Calculations on a bilayer with WSe$_2$ on top of Sb$_2$Te$_3$ with HSE06 with r2SCAN's spin-orbit shift yield a computed lower sheet's gap of 0.718 eV and a computed upper sheet's gap of 1.72 eV.

With r2SCAN+rVV10 with HSE06 band edges, we obtain for a CaSnO$_3$(01$\bar{1}$2) (R$\bar{3}$)/ZnO(10$\bar{1}$0) (P6$_3$mc) heterostructure a valence offset (film less substrate) of -0.921 eV and a conduction offset (film less substrate) of 1.36 eV.

With r2SCAN+rVV10 with HSE06 band edges, we obtain for a Ba$_3$Nb$_2$O$_8$(0001) (R$\bar{3}$m)/La$_2$O$_2$Se(0001) (P$\bar{3}$m1) heterostructure, coincidence cell 2 a valence offset (film less substrate) of -2.79 eV and a conduction offset (film less substrate) of 0.135 eV.

Calculations on Zr$_4$Co$_2$In$_5$ (P2/m, no. 10) with r²SCAN yield a density of 7.86 g/cm³, an energy above competing phases of -8 meV/atom, a cohesive energy of 4.42 eV/atom and a states at Fermi level of 0.34 per eV per atom.

Calculations on a HfPt/amorphous ZrO$_2$ stack with r²SCAN (remark: a learned potential made the glass; this method failed a lab check: effective work function on HfO₂) yield an effective work function of 3.75 eV.

Calculations on the Ga$_{0.75}$In$_{0.25}$As/In$_{0.1875}$Al$_{0.3125}$Ga$_{0.5}$As interface, (001) orientation, at the in-plane lattice constant of In$_{0.25}$Al$_{0.75}$As with HSE06 with spin–orbit coupling yield an electron barrier from the first layer into the second of 0.387 eV, a hole barrier from the first layer into the second of 0.168 eV, a computed first layer's gap of 0.860 eV and a computed second layer's gap of 1.42 eV.

Calculations on Ag$_3$PS$_4$(110) (Pmn2$_1$) on ZnO(10$\bar{1}$0) (P6$_3$mc) with r2SCAN+rVV10 yield a work of separation of 0.723 J/m², a shortest distance across of 2.25 Å and an interface dipole of 0.200 eV.

Calculations on a bilayer with BiTeBr on top of HfSSe with r2SCAN+rVV10 yield a binding energy of 11.1 meV/Å², a spacing of 3.44 Å and an interface dipole of -0.0319 eV.

With r2SCAN+rVV10, we obtain for Na$_2$O(110) (Fm$\bar{3}$m) on SrBi$_2$Ta$_2$O$_9$(100) (Cmc2$_1$), coincidence cell 2 a shortest distance across of 2.13 Å.

With r2SCAN+rVV10, we obtain for SrTiN$_2$(001) (P4/nmm) on MoSe$_2$(0001) (P6$_3$/mmc) a work of separation of 0.515 J/m², a shortest distance across of 3.35 Å and an interface dipole of -1.42 eV.

With r2SCAN+rVV10, we obtain for TiAlN$_2$(110) (P4/mmm) [rock salt (100)] on YF$_3$(010) (Pnma) a shortest distance across of 1.92 Å and an interface dipole of 0.180 eV.

Calculations on an InGaP$_2$(001) (P$\bar{4}$m2) [zincblende (100)]/Zn$_3$P$_2$(001) (P4$_2$/nmc) heterostructure with r2SCAN+rVV10 with HSE06 band edges yield a valence offset (film less substrate) of -0.663 eV and a conduction offset (film less substrate) of -0.0539 eV.